{"formula": "indium monosulfide", "case": "2D slab", "xc": "DFT-PBE", "EA [eV]": 4.67}
{"formula": "HfTiS2Se2", "case": "sheet, +0.5% uniaxial strain along a shortest lattice vector", "xc": "DFT-PBE", "remark": "doubtful", "EA [eV]": 5.51}